Simulation summary

| Formula | System | Functional | Remark | Soft-mode wavenumber along a [cm-1] | Frequency of the soft mode polarized along b [cm-1] | c-axis soft-mode frequency [cm-1] | Ratio of the soft-mode dielectric strength to the ionic permittivity along a | Soft-mode fraction of the ionic dielectric constant along b | c-axis soft-mode contribution normalized to the c-axis ionic dielectric constant |
|---|---|---|---|---|---|---|---|---|---|
| TiO₂ in its rutile form | (110) film at +2% biaxial strain, space group Ima2, the ideal rutile cell's axes a ≤ b | r²SCAN+rVV10 | this method missed its lab check; functionals disagree on how polar it is; the cell is polar, so this may be a frozen ferroelectric's response; r2SCAN+rVV10 missed a lab check of how strain shifts anatase's soft mode; undoped rutile TiO2 comes out much too soft | 90 | 90 | 17 | 0.38 | 0.38 | 0.11 |
| rutile TiO2 | (111) film clamped to the lattice of IrO2, space group C2/m, the ideal rutile cell's axes a ≤ b | r²SCAN+rVV10 | this method missed its lab check; functionals disagree on whether it's polar; its symmetry isn't settled; r2SCAN+rVV10 missed a lab check of how strain shifts anatase's soft mode; undoped rutile TiO2 comes out much too soft | 53 | 53 | 53 | 0.12 | 0.12 | 0.76 |
| Be-substituted rocksalt MgO (2 Be_Mg per 16-f.u. cell) | one quasi-random cell, (001) film at 0% biaxial strain, space group Cm, pseudocubic axes a ≤ b | r²SCAN+rVV10 | this method missed its lab check; r2SCAN+rVV10 missed a lab check of how strain shifts anatase's soft mode | 459 | 409 | 459 | 0.13 | 0.38 | 0.12 |
| anatase TiO2 with 1 Sr for Ti and 2 F for O in 8 formula units | lowest arrangement found, stress-free, space group P-42m, the ideal anatase cell's axes a ≤ b | DFT (LDA) | the same calculation in r2SCAN+rVV10 missed its lab check | 192 | 192 | 256 | 0.12 | 0.12 | 0.15 |
| rutile TiO₂ with 1 Ti replaced by Al and 1 interstitial hydrogen in a supercell of 16 formula units | lowest in energy of the arrangements tried, relaxed to σij = 0, P1 space group, indexed on the ideal rutile cell with a ≤ b | DFT-PBEsol | the same calculation in r2SCAN+rVV10 missed its lab check; the rutile cell can't hold a distortion that may lower it; the cell is polar, so this may be a frozen ferroelectric's response; undoped rutile TiO2 comes out much too soft | 62 | 62 | 53 | 0.19 | 0.43 | 0.57 |
| rutile TiO2 with 2 Al for Ti and 1 O vacancy in 16 formula units | lowest arrangement found, (110) film strained 50% of the way to the lattice of RuO2, space group Cm, the ideal rutile cell's axes a ≤ b | DFT-PBEsol | the same calculation in r2SCAN+rVV10 missed its lab check; the rutile cell can't hold a distortion that may lower it; for one orientation of the dopants; the cell is polar, so this may be a frozen ferroelectric's response; r2SCAN+rVV10 missed a lab check of how strain shifts anatase's soft mode; undoped rutile TiO2 comes out much too soft | 90 | 90 | 142 | 0.28 | 0.28 | 0.39 |
| rutile TiO2 with 1 Zr for Ti in 8 formula units | (001) film at 0% biaxial strain, space group C2/m, the ideal rutile cell's axes a ≤ b | DFT (LDA) | the same calculation in r2SCAN+rVV10 missed its lab check; r2SCAN+rVV10 missed a lab check of how strain shifts anatase's soft mode; undoped rutile TiO2 comes out much too soft | 51 | 51 | 87 | 0.31 | 0.31 | 0.49 |
| Be-substituted rocksalt MgO (1 Be_Mg per 16-f.u. cell) | epitaxial (111) film, 0% in-plane biaxial strain, R3m symmetry, axes apc ≤ bpc ≤ cpc | DFT (LDA) | the same calculation in r2SCAN+rVV10 missed its lab check; r2SCAN+rVV10 missed a lab check of how strain shifts anatase's soft mode | 392 | 392 | 392 | 0.13 | 0.12 | 0.13 |
| rutile TiO2 with 2 Al for Ti and 1 O vacancy in 16 formula units | lowest arrangement found, (100) film at 0% biaxial strain, space group Fmm2, the ideal rutile cell's axes | DFT (LDA) | the same calculation in r2SCAN+rVV10 missed its lab check; functionals give different space groups; r2SCAN+rVV10 missed a lab check of how strain shifts anatase's soft mode; undoped rutile TiO2 comes out much too soft | 84 | 84 | 56 | 0.38 | 0.38 | 0.71 |
| periodic (101) heterostructure of rutile-structured TiO₂ and ZrO₂ | period of 1 + 1 cation planes, relaxed to zero stress, Pc symmetry, axes referred to ideal rutile | DFT (LDA) | the same calculation in r2SCAN+rVV10 missed its lab check; the cell is polar, so this may be a frozen ferroelectric's response; undoped rutile TiO2 comes out much too soft | 85 | 140 | 85 | 0.18 | 0.34 | 0.14 |
| Ca₂HfO₄ member of the Ruddlesden-Popper homologous series | stress-free, space group Pbca, the ideal Ruddlesden-Popper cell's axes a ≤ b | DFT (LDA) | the same calculation in r2SCAN+rVV10 missed its lab check | 95 | 95 | 186 | 0.12 | 0.12 | 0.23 |
| perovskite SrTiO₃ supercell of 4 formula units with 1 Sr replaced by La and another 1 by Li | lowest-energy configuration found, zero stress, space group Cm, pseudocubic axes with a ≤ b ≤ c | r²SCAN+rVV10 | this method missed its lab check; the cell is polar, so this may be a frozen ferroelectric's response; omits the quantum motion that keeps real SrTiO3 non-polar | 106 | 156 | 156 | 0.13 | 0.22 | 0.11 |